Simulation summary

1. gaseous Zr(OMe)4(NH3), name: amminetetramethoxozirconium: ωB97M-V//ωB97X-D3(BJ) (remark: not checked against measurements) vertical ionization energy 9.28 eV, adiabatic ionization energy 8.10 eV
2. gaseous Mo(Me-amd)2, name: bis(N,N'-dimethylacetamidinato)molybdenum: B2GP-PLYP-D3(BJ)//ωB97X-D3(BJ) (remark: not checked against measurements) vertical ionization energy 5.67 eV, adiabatic ionization energy 5.34 eV
3. gaseous SOCl2, name: thionyl chloride: CCSD(T)//ωB97X-D3(BJ) (remark: not checked against measurements) vertical ionization energy 11.18 eV, adiabatic ionization energy 10.77 eV, vertical electron affinity 0.44 eV, anion vertical detachment energy 4.36 eV
4. gaseous NbH4, name: niobium tetrahydride: ωB97M-V//ωB97X-D3(BJ) (remark: not checked against measurements) vertical ionization energy 8.40 eV, adiabatic ionization energy (the cation is rearranged) 7.71 eV, vertical electron affinity 1.51 eV, adiabatic electron affinity 1.74 eV, anion vertical detachment energy 1.87 eV
5. gaseous SiF2(NEtMe), name: (ethylmethylamido)difluorosilicon: B2GP-PLYP-D3(BJ)//ωB97X-D3(BJ) (remark: not checked against measurements) vertical ionization energy 8.09 eV, adiabatic ionization energy 6.96 eV, vertical electron affinity 0.80 eV, adiabatic electron affinity 1.67 eV, anion vertical detachment energy 2.58 eV
6. gaseous MoCl3(PMe3)2, name: trichlorobis(trimethylphosphine)molybdenum: ωB97M-V//ωB97X-D3(BJ) (remark: not checked against measurements) vertical ionization energy 6.94 eV, adiabatic ionization energy 6.10 eV, vertical electron affinity 1.33 eV, adiabatic electron affinity 1.76 eV, anion vertical detachment energy 2.14 eV
7. gaseous BMe(OiPr), name: isopropoxo(methyl)boron: PBE0-D3(BJ)//ωB97X-D3(BJ) (remark: not checked against measurements) vertical ionization energy 7.25 eV, adiabatic ionization energy 5.51 eV, adiabatic electron affinity 0.01 eV, anion vertical detachment energy 0.29 eV
8. gaseous VO(NH2)3, name: triamidooxovanadium: ωB97M-V//ωB97X-D3(BJ) (remark: not checked against measurements) vertical ionization energy 8.93 eV, adiabatic ionization energy 8.52 eV
9. gaseous TeCl(SMe), name: chloro(methanethiolato)tellurium: r2SCAN-D4//ωB97X-D3(BJ) (remark: not checked against measurements) vertical ionization energy 8.36 eV, adiabatic ionization energy 8.14 eV, vertical electron affinity 0.61 eV, adiabatic electron affinity 1.96 eV, anion vertical detachment energy 3.03 eV
10. gaseous Ni(MeCp)(allyl), name: (allyl)(methylcyclopentadienyl)nickel: r2SCAN-D4//ωB97X-D3(BJ) (remark: not checked against measurements; the double hybrid and the other functionals disagree) vertical ionization energy 6.69 eV, anion vertical detachment energy 0.84 eV
11. gaseous RuCpH(CO), name: carbonyl(cyclopentadienyl)hydridoruthenium: ωB97M-V//ωB97X-D3(BJ) (remark: not checked against measurements) vertical ionization energy 7.68 eV, adiabatic ionization energy 7.24 eV, vertical electron affinity 1.02 eV, adiabatic electron affinity 1.40 eV, anion vertical detachment energy 1.74 eV
12. gaseous OsO2F, name: fluorodioxoosmium: CCSD(T)//ωB97X-D3(BJ) (remark: not checked against measurements) vertical ionization energy 10.32 eV, adiabatic ionization energy 10.11 eV, vertical electron affinity 2.27 eV, adiabatic electron affinity 2.60 eV, anion vertical detachment energy 2.81 eV
13. gaseous ZrF4(thf), name: tetrafluoro(tetrahydrofuran)zirconium: PBE0-D3(BJ)//ωB97X-D3(BJ) (remark: not checked against measurements) vertical ionization energy 10.88 eV, adiabatic ionization energy (the cation is in loosely held pieces) 9.69 eV
14. gaseous AlCl2(AsH3), name: (arsine)dichloroaluminium: B2GP-PLYP-D3(BJ)//ωB97X-D3(BJ) (remark: not checked against measurements) vertical ionization energy 7.43 eV, adiabatic ionization energy 6.27 eV, vertical electron affinity 1.09 eV, adiabatic electron affinity (the anion is in loosely held pieces) 1.95 eV, anion vertical detachment energy (the anion is in loosely held pieces) 2.80 eV
15. gaseous Ir(dmae)2, name: bis(2-dimethylaminoethoxo)iridium: B2GP-PLYP-D3(BJ)//ωB97X-D3(BJ) (remark: not checked against measurements) vertical ionization energy 6.03 eV, adiabatic ionization energy 5.57 eV
16. gaseous Ta(OMe)5, name: pentamethoxotantalum: r2SCAN-D4//ωB97X-D3(BJ) (remark: not checked against measurements) vertical ionization energy 8.74 eV, adiabatic ionization energy 8.05 eV
17. gaseous SiH(NMe2)2, name: bis(dimethylamido)hydridosilicon: PBE0-D3(BJ)//ωB97X-D3(BJ) (remark: not checked against measurements) vertical ionization energy 6.69 eV, adiabatic ionization energy 5.51 eV, vertical electron affinity 0.15 eV, adiabatic electron affinity 0.92 eV, anion vertical detachment energy 1.81 eV
18. gaseous LaF3, name: lanthanum trifluoride: PBE0-D3(BJ)//ωB97X-D3(BJ) vertical ionization energy 12.15 eV, adiabatic ionization energy 11.54 eV
19. gaseous ZrCl3(OiPr), name: trichloro(isopropoxo)zirconium: ωB97M-V//ωB97X-D3(BJ) (remark: not checked against measurements) vertical ionization energy 11.00 eV, adiabatic ionization energy 10.10 eV, vertical electron affinity 0.24 eV, adiabatic electron affinity 1.02 eV, anion vertical detachment energy 1.90 eV
20. gaseous Zn(OEt)2, name: diethoxozinc: B2GP-PLYP-D3(BJ)//ωB97X-D3(BJ) (remark: not checked against measurements) vertical ionization energy 9.69 eV, adiabatic ionization energy 9.26 eV, adiabatic electron affinity 0.39 eV, anion vertical detachment energy 1.71 eV
21. gaseous InMe(SH), name: methyl(sulfanyl)indium: CCSD(T)//ωB97X-D3(BJ) (remark: not checked against measurements) vertical ionization energy 7.44 eV, adiabatic ionization energy 6.55 eV, vertical electron affinity 1.49 eV, adiabatic electron affinity 1.97 eV, anion vertical detachment energy 2.21 eV
22. gaseous Mo(NCMe)2, name: bis(acetonitrile)molybdenum: B2GP-PLYP-D3(BJ)//ωB97X-D3(BJ) (remark: not checked against measurements) vertical ionization energy 3.84 eV, adiabatic ionization energy 3.84 eV, adiabatic electron affinity 0.44 eV, anion vertical detachment energy 1.48 eV
23. gaseous Ni(EtCp)(OH), name: (ethylcyclopentadienyl)(hydroxo)nickel: r2SCAN-D4//ωB97X-D3(BJ) (remark: not checked against measurements) vertical ionization energy 7.58 eV, adiabatic ionization energy 7.31 eV
24. gaseous MoHF4, name: tetrafluorohydridomolybdenum: CCSD(T)//ωB97X-D3(BJ) (remark: not checked against measurements; a large triples correction) vertical ionization energy 10.21 eV
25. gaseous SbMe2(SMe), name: (methanethiolato)dimethylantimony: r2SCAN-D4//ωB97X-D3(BJ) (remark: not checked against measurements) vertical ionization energy 8.11 eV, adiabatic ionization energy 7.71 eV, adiabatic electron affinity 0.16 eV, anion vertical detachment energy 0.81 eV
26. gaseous VF, name: vanadium monofluoride: CCSD(T)//ωB97X-D3(BJ) (remark: not checked against measurements) vertical ionization energy 7.42 eV, adiabatic ionization energy 7.37 eV, vertical electron affinity 1.01 eV, adiabatic electron affinity 1.04 eV, anion vertical detachment energy 1.07 eV
27. gaseous Rh(cod), name: (1,5-cyclooctadiene)rhodium: ωB97M-V//ωB97X-D3(BJ) (remark: not checked against measurements) vertical ionization energy 6.00 eV, adiabatic ionization energy 5.95 eV
28. gaseous TiF4(NHMe2), name: (dimethylamine)tetrafluorotitanium: B2GP-PLYP-D3(BJ)//ωB97X-D3(BJ) (remark: not checked against measurements) vertical ionization energy 11.12 eV, adiabatic ionization energy (the cation is in loosely held pieces) 8.83 eV, vertical electron affinity 0.17 eV, adiabatic electron affinity 1.08 eV, anion vertical detachment energy 1.89 eV
29. gaseous RuHF, name: fluorohydridoruthenium: ωB97M-V//ωB97X-D3(BJ) (remark: not checked against measurements; a ground state's spin is unsure) vertical ionization energy 9.84 eV, adiabatic ionization energy 8.90 eV, vertical electron affinity 1.83 eV, adiabatic electron affinity 1.96 eV
30. gaseous [LiF]2, name: lithium fluoride dimer: ωB97M-V//ωB97X-D3(BJ) (remark: not checked against measurements; unsure, as CCSD(T) disagrees) vertical ionization energy 12.05 eV, adiabatic ionization energy 10.35 eV
31. gaseous Se(SiH3)2, name: bis(silyl)selenium: B2GP-PLYP-D3(BJ)//ωB97X-D3(BJ) (remark: not checked against measurements) vertical ionization energy 9.13 eV, adiabatic ionization energy 8.75 eV
32. gaseous Ti(SH)2, name: bis(sulfanyl)titanium: PBE0-D3(BJ)//ωB97X-D3(BJ) (remark: not checked against measurements) vertical ionization energy 7.68 eV, adiabatic ionization energy 7.47 eV, vertical electron affinity 1.03 eV